DFT results

With DFT (r2SCAN), we obtain for (100) cleavage with He occupying interstitial sites on the fracture plane in Mo (Im-3m, No. 229) (2.52 He atoms/nm² (1 per 4 primitive in-plane cells), charge-neutral supercell, cleavage plane between atomic layers 1.58 Å apart, He in the crystal prior to cleavage) (remark: r2SCAN probably overstates the clean faces' magnetism) a Bader charge on He of -0.19 e, a minimum He-Mo distance of 1.925 angstrom and an expansion perpendicular to the sheet of 0.12 angstrom. Calculations on one He atom in Na2Si2O5 (amorphous) (energetically preferred site in one glass model, centered 2.31 Å from the nearest atom of the unperturbed network, closest approach He–Na at 2.35 Å, guest at rest) with r²SCAN+rVV10 (remark: a learned potential made the glass) yield a He Bader charge of -0.02 e, a maximum displacement d_max of any glass atom of 0.06 angstrom and a deformation energy of the glass of 0.01 eV. Calculations on one He atom in In2O3 (amorphous) (energetically preferred site in one glass model, centered 2.41 Å from the nearest atom of the unperturbed network, closest approach He–O at 2.50 Å, guest at rest) with r²SCAN+rVV10 (remark: a learned potential made the glass) yield a He Bader charge of -0.03 e, a maximum displacement d_max of any glass atom of 0.09 angstrom and a deformation energy of the glass of 0.02 eV. With DFT (r2SCAN), we obtain for an extra He atom in amorphous Ta36Si14N50 (in one cell, at the most stable site, with nearby atoms N 2.28, N 2.34, N 2.46, Ta 2.74, Ta 3.01, Ta 3.28, Ta 3.39 Å away) (remark: a learned potential made the glass) a He Bader charge of -0.05 e, an estimated helium partial volume v_He of 2.8 Å^3 and a maximum host-atom displacement (N atom) of 0.13 angstrom. With DFT (r2SCAN), we obtain for He trapped at a vacancy of Al in AuAl2 (Fm-3m) (He next to 7 Al and 6 Au) a Bader charge on He of -0.10 e and a V_Bader(He) of 6.0 Å^3.